First-principles data

Mn_4 adsorbed on TMS-functionalized α-cristobalite SiO2(101) (2.4 O-TMS and 2.4 OH groups per nm²), lowest form found, unreacted with the surface / PBEsol (remark: the same calculation in r2SCAN+rVV10 missed its lab check; may include a change of the surface itself; an atom lies within the surface; rests on an intact structure that is metastable against reacting with the surface; a cluster changed between flat and heaped in this method; the flat form may be barely stable, or a saddle; its magnetic state differs between methods; the flat form isn't level) / E_b = (E_slab + n E_atom − E_cluster/slab)/n: 1.47 eV / fragmentation energy, N → 2 + 2 atoms, both fragments adsorbed: 2.93 eV